{"compound": "BaTiO₃ in the perovskite structure with 1 In and 1 F substituting for Ti and O, respectively, per 8 f.u.", "system": "lowest-energy config. found, stress = 0, SG P1, pseudocubic a ≤ b ≤ c", "method": "PBEsol on r2SCAN+rVV10 geometries", "remark": "not checked against measurements", "mean Born dynamical charge of barium in the a direction [e]": 2.78, "bb component of the Born effective charge tensor averaged over Ba sites [e]": 2.78, "mean Born effective charge Z*cc of Ba [e]": 2.84, "mean Born dynamical charge of titanium in the a direction [e]": 6.04, "bb component of the Born effective charge tensor averaged over Ti sites [e]": 5.80, "mean Born effective charge Z*cc of Ti [e]": 5.52}
{"compound": "perovskite BaZrO3 with 1 C for Zr in 8 formula units", "system": "stress-free, space group R3m, pseudocubic axes a ≤ b ≤ c", "method": "PBEsol on r2SCAN+rVV10 geometries", "remark": "not checked against measurements; its symmetry isn't settled", "mean Born dynamical charge of barium in the a direction [e]": 2.76, "bb component of the Born effective charge tensor averaged over Ba sites [e]": 2.76, "mean Born effective charge Z*cc of Ba [e]": 2.76, "mean Born dynamical charge of zirconium in the a direction [e]": 5.64, "bb component of the Born effective charge tensor averaged over Zr sites [e]": 5.64, "mean Born effective charge Z*cc of Zr [e]": 5.64}
{"compound": "perovskite BaTiO₃ supercell of 8 formula units with 1 Ti replaced by Mg and another 1 by W", "system": "most stable configuration found, fully relaxed, monoclinic Cm, pseudocubic a ≤ b ≤ c", "method": "PBEsol on r2SCAN+rVV10 geometries", "remark": "not checked against measurements", "mean Born dynamical charge of barium in the a direction [e]": 2.79, "bb component of the Born effective charge tensor averaged over Ba sites [e]": 2.79, "mean Born effective charge Z*cc of Ba [e]": 2.85, "mean Born dynamical charge of titanium in the a direction [e]": 6.07, "bb component of the Born effective charge tensor averaged over Ti sites [e]": 6.07, "mean Born effective charge Z*cc of Ti [e]": 5.96}